DFT (r2SCAN) run on FeCoPtNi (#6) (remark: doubtful: it includes the strain energy of another functional's geometry) finished: energy of formation = -0.10 eV per atom
DFT (PBE) run on TiPt3, (111)-oriented slab, ~9 Å thick, outermost Pt replaced by In finished: work function = 3.89 eV
hybrid DFT (HSE06) run on SiSn (Imm2) finished: calculated band gap = 0.40 eV
DFT (r2SCAN) run on YScInN3, (010)-oriented slab, around 7 Å in thickness, indices relative to the ordered structure's axes, outermost Y exchanged for Al finished: electron affinity = 3.59 eV
DFT (PBE) run on ordered Hf0.5Zr0.5Ge(100) surface (#59), 6.0 Å thick layer finished: surface energy = 1.60 J/m²
DFT (PBE) run on SnPtSSe3 (P3m1), neutral S interstitial, 24-atom cell finished: density of states within about 0.4 eV of the Fermi level = 0.175 states/eV per atom
DFT (LDA) run on NiAg(10-10) surface (#166), 4.7 Å thick layer finished: work function = 4.99 eV
DFT (PBEsol) run on LiAg(10-10) surface (#166), 6.8 Å thick layer finished: calculated band gap = 0.00 eV
DFT (PBE) run on CdSeO4 (Pmn21) finished: energy of formation = -0.84 eV per atom [experimental value: CdSeO4 (phase not stated): formation enthalpy = -633 kJ/mol (single crystal, 298 K)]
PET-OMAD-S (machine-learned potential) run on AlB2P2As (P3m1) finished: lowest optical phonon at the zone centre (negative if imaginary) = 95.71 cm⁻¹
DFT (r2SCAN) run on Ag, (001)-oriented slab, ~12 Å thick, outermost Ag replaced by Pt finished: density of states within about 0.2 eV of the Fermi level = 0.536 states/eV per atom
DFT (LDA) run on Sn2CGe (#160) (remark: without LO-TO splitting) finished: top optical phonon = 542 cm⁻¹
DFT (PBE) run on SnPb3Se2Te2(100) surface (#12), 7.2 Å thick layer finished: electron affinity = 3.88 eV
DFT (PBE) run on ordered Ta0.5Nb0.5N(11-20) surface (#187), 8.8 Å thick layer (remark: doubtful: it includes the strain energy of another functional's geometry) finished: surface energy = 3.18 J/m²
DFT (r2SCAN) run on FeCoB2 (#26) finished: net moment = 0.29 μB per atom
DFT (r2SCAN) run on GaB2As3 (#44) finished: lattice constant a = 3.563 Å, lattice constant b = 10.75 Å, lattice constant c = 5.129 Å